| Compound | Space group | System | Theory | Remark | Result |
|---|---|---|---|---|---|
| 2H-aluminum nitride | - | Cr_Al, charge -1, 4 unpaired electrons, no free-carrier scattering, averaged over directions | r2SCAN + T-matrix and Boltzmann transport | this method missed its lab check on dopants that give free carriers; the defect's scattering is probably a little low; leaves out scattering by the defect's spin or reorientation | 300 K lattice thermal conductivity at a defect density of 1E17 cm-3 342 W/(m K); lattice thermal conductivity (LTC) with 1 × 10^18 defects/cm^3 at T = 300 K 329 W/(m K); κ_L at 300 K with 1 × 10¹⁹ defects/cm³ 269 W/(m K); lattice thermal conductivity (LTC) with 1 × 10^20 defects/cm^3 at T = 300 K 136 W/(m K); lattice thermal conductivity (LTC) with 1 × 10^21 defects/cm^3 at T = 300 K 41.7 W/(m K) |
| beta-gallium(III) oxide | #12 | Fe_i, charge +3, 5 unpaired electrons, no free-carrier scattering, 1e20 defects/cm³, averaged over directions | r2SCAN + T-matrix and Boltzmann transport | this method missed its lab check on dopants that give free carriers; the defect's scattering is probably a little low; leaves out scattering by the defect's spin or reorientation | lattice thermal conductivity at 300 K with defect scattering from force-constant changes only (defect mass neglected) 12.2 W/(m K) |
| wurtzite gallium(III) nitride | #186 | Ce_Ga, charge +1, no free-carrier scattering, 1e20 defects/cm³, averaged over directions | PBEsol (partly with r2SCAN force constants) + T-matrix and Boltzmann transport | the same calculation in r2SCAN missed its lab check on dopants that give free carriers; the defect's scattering is probably a little low | lattice thermal conductivity κ_L at 300 K for a boundary mean free path of 20 nm 15.8 W/(m K); lattice thermal conductivity κ_L at 300 K for a boundary mean free path of 100 nm 33.5 W/(m K); lattice thermal conductivity κ_L at 300 K for a boundary mean free path of 1000 nm 54.4 W/(m K) |
| monoclinic ZrO2 | P21/c | As on O's site, threefold O site, charge +5, As relaxed off the site, like an interstitial beside a vacancy, no free-carrier scattering, averaged over directions | r2SCAN + T-matrix and Boltzmann transport | this method missed its lab check on dopants that give free carriers; the defect's scattering is probably a little low; the host's anharmonic force constants fit less well than usual | 300 K lattice thermal conductivity at a defect density of 1E17 cm-3 10.8 W/(m K); lattice thermal conductivity (LTC) with 1 × 10^18 defects/cm^3 at T = 300 K 10.7 W/(m K); κ_L at 300 K with 1 × 10¹⁹ defects/cm³ 10.0 W/(m K); lattice thermal conductivity (LTC) with 1 × 10^20 defects/cm^3 at T = 300 K 7.06 W/(m K); lattice thermal conductivity (LTC) with 1 × 10^21 defects/cm^3 at T = 300 K 3.24 W/(m K) |